{"formula": "WO3 (amorphous)", "case": "reaction W-O + H2S → W-SH + H-O of one molecule with one W-O bond, at one 1.7 Å bond picked for a low transition state, with the attacked W bonded to 4 O, and the leaving O to 1 W", "xc": "r2SCAN+rVV10", "remark": "not checked against measurements; a learned potential made the glass; other bonds change too; its cells are open ones, with large voids; the search is unsure in glasses with a metal", "energy of the pre-reaction complex relative to the gas-phase molecule and the bare glass [eV]": -0.81}
{"formula": "m-hafnia", "case": "silicon substituting for hafnium adjacent to sulfur substituting for oxygen, charge +1, spin 1/2, on the O site with 4 Hf at a mean 2.20 Å, about C1 symmetry, nucleus: O with 1 Si at 1.76 Å and 2 Hf at 2.12 to 2.19 Å, 2.62 Å from the atom with the most spin", "xc": "DD-PBE0 on HSE06 geometries", "remark": "this charge is never the stable one", "¹⁷O A_iso [MHz]": -4.22, "electron–nuclear dipolar coupling constant T for ¹⁷O (A∥ = A_iso + 2T) [MHz]": -2.53, "nuclear quadrupole coupling constant of ¹⁷O [MHz]": -3.71, "N↑ − N↓ in the atom's Voronoi cell [electrons]": 0.015}
{"formula": "amorphous HfO2 film with Ti3AlC(001) top and bottom electrodes", "case": "C atom (bonded to 6 Ti at 2.07 to 2.12 Å; 2.9 Å from the defect's centre; 2.0 Å into the electrode from the electrode's outer plane) at interstitial H (4.0 Å into the electrode from the electrode's outer plane) in a stack", "xc": "r2SCAN ΔSCF", "remark": "atoms' shifts narrowly missed their lab check; one small model of the interface; the stack's own moments are left out", "C 1s BE (vs. EF, calibrated to one measured line) [eV]": 282.16, "C 1s XPS peak shift on the binding-energy scale, measured from the mean position inside the defect-free electrode [eV]": 0.07}
{"formula": "gas-phase reaction Zr(OtBu)4 + NH3 → Zr(NH2)(OtBu)3 + tBuOH", "xc": "PBE0-D3(BJ)", "remark": "not checked against measurements", "entropy change of the reaction at 298 K and 1 bar [J/(mol K)]": 18}